Relaxed structures from a DFT study of an O vacancy holding one H in amorphous In-Sn oxide (In:Sn = 1:1)

They can include metastable forms and reference structures, such as a clean host or a free molecule. Learned potentials proposed many of the starting structures, and made any amorphous part.

A periodic cell (HIn28O97Sn28, charge +1), relaxed in r2SCAN:
154
Lattice="12.6437 0 0 0 12.6437 0 0 0 12.6437" pbc="T T T"
O 8.318 11.621 0.018
In 3.059 11.306 0.054
Sn 0.012 0.22 0.174
In 6.833 6.075 0.352
O 10.762 6.613 0.482
In 7.679 9.664 0.532
O 11.091 3.853 0.787
Sn 3.247 4.955 0.753
O 2.511 6.796 0.824
O 1.222 4.237 0.892
O 6.423 8.014 0.987
O 3.433 9.492 1.032
O 10.785 0.421 1.094
O 1.181 11.478 1.112
O 3.334 2.874 1.21
In 8.555 0.575 1.256
O 0.39 8.454 1.293
O 8.349 4.938 1.375
O 5.224 4.981 1.386
In 5.355 2.542 1.584
In 10.803 8.393 1.583
O 6.133 10.573 1.685
O 0.589 1.448 1.801
O 3.861 12.59 1.754
O 6.517 0.932 2.173
In 11.129 2.121 2.197
Sn 4.962 8.924 2.157
O 11.274 10.354 2.23
In 11.081 5.412 2.279
O 8.818 9.059 2.341
O 8.927 2.359 2.368
Sn 0.608 10.147 2.438
Sn 1.603 3.296 2.69
In 2.263 0.569 2.902
O 2.828 5.007 2.891
In 1.939 7.079 2.851
Sn 5.481 11.999 2.859
O 8.57 12.084 3.135
O 12.279 3.744 3.207
Sn 8.048 3.971 3.243
O 4.026 7.411 3.157
O 12.58 6.576 3.27
O 5.953 3.406 3.519
In 5.035 5.541 3.481
O 10.091 7.127 3.51
Sn 9.727 10.493 3.544
O 7.229 5.82 3.595
O 1.714 9.009 3.611
O 6.288 8.448 3.705
O 4.383 10.453 3.713
O 1.344 11.579 3.82
O 9.848 4.522 3.945
Sn 8.116 7.699 3.906
O 3.812 1.655 4.344
O 10.836 1.727 4.299
O 11.628 9.247 4.634
In 9.08 0.706 4.725
Sn 2.653 10.32 4.827
O 10.573 11.724 4.846
O 6.113 12.608 4.785
O 8.725 9.42 4.889
Sn 11.273 3.556 5.005
Sn 11.629 7.239 4.977
H 0.096 1.521 5.084
Sn 5.781 1.96 5.089
O 7.83 2.456 5.083
In 5.181 8.056 5.435
O 4.7 6.039 5.481
O 12.107 5.199 5.681
O 0.257 2.205 5.76
O 0.817 7.314 5.929
O 7.492 7.382 5.916
In 2.555 2.116 6.03
O 3.298 8.775 5.972
O 3.352 11.808 5.974
Sn 11.74 10.657 6.074
O 2.555 4.216 6.231
O 1.126 10.213 6.343
O 6.051 9.622 6.435
In 5.391 11.505 6.48
O 10.543 7.182 6.673
O 4.635 2.499 6.768
O 10.515 3.082 6.829
O 6.775 4.529 6.763
Sn 1.143 5.472 6.773
O 9.462 0.609 6.893
In 8.089 9.498 6.864
O 12.408 12.31 6.889
In 4.613 4.698 7.016
Sn 11.398 1.278 7.207
O 10.234 10.017 7.25
O 6.768 1.229 7.312
In 8.214 3.057 7.27
Sn 1.759 8.493 7.334
Sn 7.819 6.191 7.436
O 1.999 1.138 7.719
In 2.256 11.704 7.801
O 2.21 6.663 8.026
O 9.105 4.862 8.051
O 7.42 11.123 8.104
Sn 10.671 8.347 8.295
O 4.632 12.094 8.324
O 8.409 8.023 8.441
Sn 8.236 0.249 8.519
O 0.38 4.727 8.456
O 0.032 8.952 8.491
Sn 5.106 1.429 8.637
O 2.739 9.71 8.594
In 11.006 4.804 8.788
O 3.982 4.91 8.947
O 6.513 6.23 8.945
O 11.914 1.811 9.011
O 8.693 2.182 9.161
O 5.969 3.116 9.424
O 5.376 8.898 9.428
O 0.954 11.776 9.447
O 10.773 6.762 9.554
In 1.274 1.294 9.752
O 3.534 1.548 9.826
O 6.619 0.404 9.915
In 2.119 5.336 9.874
In 6.026 10.967 9.858
O 9.679 12.453 9.854
O 10.513 9.472 9.989
Sn 6.99 7.842 10.175
Sn 5.497 4.936 10.285
Sn 3.554 9.089 10.308
Sn 0.09 10.136 10.276
In 10.385 1.715 10.505
O 1.521 3.251 10.715
O 2.731 7.325 10.726
O 10.783 4 10.76
In 7.069 2.208 11.007
O 7.438 9.694 10.957
O 4.334 10.776 11.104
O 5.663 6.69 11.316
Sn 10.352 7.636 11.329
O 12.274 8.372 11.323
In 9.728 10.962 11.297
O 0.642 5.768 11.381
O 8.432 6.945 11.367
O 1.819 9.694 11.385
O 7.154 4.357 11.527
O 3.803 4.486 11.52
O 11.826 11.428 11.586
O 12.13 1.833 11.705
In 3.355 2.243 11.744
O 1.957 0.51 11.897
Sn 12.62 3.89 11.935
O 8.866 2.027 12.071
Sn 1.286 7.691 12.165
O 5.42 1.996 12.254
In 9.239 4.14 12.314
O 9.768 9.174 12.528

A periodic cell (HIn28O97Sn28, charge +1), relaxed in HSE06:
154
Lattice="12.6437 0 0 0 12.6437 0 0 0 12.6437" pbc="T T T"
Sn 0.015 0.273 0.135
O 8.31 11.609 0.054
In 6.839 6.111 0.354
O 10.779 6.678 0.516
In 7.704 9.657 0.584
O 11.103 3.897 0.762
O 1.248 4.25 0.82
Sn 3.304 4.989 0.751
O 2.529 6.812 0.761
O 10.79 0.443 1.037
O 6.388 8.056 0.974
O 1.205 11.535 1
O 3.353 2.93 1.176
O 0.489 8.448 1.219
O 3.345 9.705 1.231
In 8.59 0.511 1.323
O 8.385 5.003 1.366
O 5.205 5.179 1.402
In 10.905 8.427 1.595
O 0.581 1.463 1.75
In 5.196 2.166 1.674
O 6.14 10.528 1.771
O 3.954 0.099 1.871
In 11.117 2.153 2.12
O 8.897 2.396 2.217
Sn 4.93 8.912 2.168
O 6.586 0.798 2.276
In 10.986 5.425 2.287
Sn 0.797 10.145 2.287
O 11.427 10.294 2.325
O 8.907 9.015 2.385
Sn 1.579 3.321 2.614
In 1.87 7.072 2.78
O 2.762 5.031 2.857
In 2.265 0.655 2.957
Sn 5.492 11.919 2.965
O 3.95 7.433 3.127
O 12.283 3.761 3.167
Sn 8.003 3.943 3.168
O 12.473 6.656 3.216
O 8.692 12.035 3.179
O 5.947 3.324 3.443
In 5.048 5.597 3.456
O 7.224 5.767 3.623
O 1.612 8.969 3.637
Sn 9.822 10.417 3.614
O 10.006 7.035 3.658
O 6.246 8.317 3.705
O 1.474 11.55 3.702
O 4.409 10.397 3.811
O 9.824 4.423 3.873
Sn 8.102 7.682 3.963
O 10.831 1.706 4.176
O 3.836 1.661 4.409
O 11.436 9.181 4.743
In 9.148 0.661 4.764
Sn 2.621 10.257 4.807
Sn 11.261 3.506 4.942
O 8.61 9.478 4.895
O 10.666 11.71 4.856
O 6.045 12.571 4.866
H 0.071 1.479 5.036
Sn 11.573 7.189 5.013
Sn 5.809 1.944 5.089
O 7.832 2.394 5.053
O 4.709 6.025 5.462
In 5.157 8.046 5.463
O 12.101 5.149 5.62
O 0.222 2.138 5.733
O 0.775 7.277 5.928
O 7.504 7.375 5.955
O 3.253 8.728 5.964
O 3.243 11.732 6.012
In 2.588 2.138 6.062
Sn 11.687 10.606 6.129
O 2.543 4.213 6.271
O 1.049 10.142 6.282
O 6.009 9.602 6.472
In 5.258 11.442 6.499
O 10.466 2.975 6.705
O 4.686 2.511 6.773
O 6.8 4.546 6.808
Sn 1.098 5.446 6.759
O 10.616 7.127 6.789
O 9.533 0.491 6.899
In 8.048 9.519 6.889
In 4.64 4.696 7.005
O 12.409 12.241 6.955
Sn 11.422 1.254 7.208
In 8.245 3.066 7.239
O 6.84 1.284 7.338
Sn 1.713 8.461 7.322
O 10.184 10.004 7.285
Sn 7.85 6.196 7.468
O 1.958 1.137 7.694
In 1.956 11.696 7.687
O 9.171 4.868 7.983
O 2.158 6.642 8.012
O 7.462 11.125 8.156
Sn 10.635 8.367 8.345
O 4.731 12.132 8.339
O 0.334 4.732 8.433
Sn 8.268 0.26 8.522
O 8.408 8.042 8.456
O 0 8.989 8.492
O 2.686 9.734 8.523
Sn 5.18 1.442 8.64
In 11 4.91 8.85
O 4.037 4.966 8.932
O 11.947 1.795 8.991
O 6.577 6.24 8.986
O 8.774 2.184 9.087
O 5.374 8.925 9.419
O 5.993 3.12 9.486
O 0.941 11.785 9.487
O 10.725 6.815 9.629
In 1.324 1.32 9.734
O 3.568 1.634 9.764
In 2.155 5.34 9.838
O 6.666 0.432 9.935
In 6.051 10.995 9.862
O 9.683 12.476 9.886
O 10.507 9.507 10.027
Sn 6.978 7.876 10.198
Sn 3.533 9.132 10.213
Sn 5.535 4.957 10.289
Sn 0.071 10.146 10.296
In 10.397 1.751 10.463
O 1.535 3.287 10.671
O 2.748 7.358 10.658
O 10.794 4.032 10.768
O 7.405 9.706 10.994
In 7.04 2.203 11.079
O 4.339 10.758 11.1
O 0.66 5.782 11.314
O 5.677 6.703 11.311
O 12.273 8.387 11.324
O 1.833 9.691 11.344
In 9.738 11.011 11.333
O 8.415 7.026 11.414
Sn 10.328 7.696 11.383
O 3.841 4.508 11.511
O 7.155 4.368 11.558
O 11.836 11.445 11.597
O 12.142 1.874 11.672
In 3.388 2.318 11.686
O 2.004 0.576 11.853
Sn 12.633 3.917 11.899
O 8.881 2.033 12.01
Sn 1.302 7.665 12.083
O 5.397 1.922 12.297
In 9.227 4.093 12.343
O 9.799 9.234 12.576
In 3.058 11.363 12.621
